Simulation summary

tetragonal dinickel boride (I4/mcm), (111) surface, no spin / r²SCAN / specific surface energy 2.59 J m⁻²
Nb3Tc (P4/mmm), (114) surface / r²SCAN / specific surface energy 2.85 J m⁻²
ThRhSb (F-43m), (110) surface / r²SCAN / specific surface energy 1.18 J m⁻²
tetragonal Fe3Co4Al (P4/mmm), (113) surface / RPBE / specific surface energy 2.25 J m⁻²
rhombohedral Li4SrP2 (R-3m), (10-11) surface / r2SCAN+rVV10 / specific surface energy 0.71 J m⁻²
Zn2SeS (P3m1), (11-20) surface / r2SCAN+rVV10 / specific surface energy 0.54 J m⁻²
tetragonal NiGaAlO4 (P4_122), (110) surface / r²SCAN / specific surface energy 1.68 J m⁻²
orthorhombic Y4TeS2 (Cmcm), (130) surface / r²SCAN / specific surface energy 0.75 J m⁻²
Gd3YO6 (R-3), (21-34) surface / r²SCAN / specific surface energy 1.24 J m⁻²
cubic MnPd7 (Fm-3m), (110) surface / r²SCAN / specific surface energy 1.78 J m⁻²
Nb3Ru4Zn (P4/mmm), (100) surface / r²SCAN / specific surface energy 2.31 J m⁻²
Nb4Ga2C (F-43m), (100) surface / r²SCAN / specific surface energy 2.44 J m⁻²